Computed values

compound, space group, method, remark, result, expt.
monoclinic Cu1 Ga1 Pd4, C2/m, r2SCAN, -, formation energy -0.39 eV per atom, -
tetragonal Cl5 Mn1 Tl3, I4/mcm, r2SCAN, doubtful, mean electron effective mass 1.18 electron masses, -
cubic Mg1 Rh2 S4, Fd3̄m, vdW-DF2, -, lowest optical phonon at the zone centre (negative if imaginary) 118.2 cm⁻¹, -
hexagonal diplatinum silicide, P6₃/mmc, r2SCAN, -, lattice constant a 4.037 Å; lattice constant c 6.372 Å; density 15.45 g/cm³; mean distance to the nearest neighbour 2.495 Å, "Pt2Si (α, ZrH2 type, I4/mmm): density = 15.196 g/cm³ (at 34 at.% Si, X-ray density)"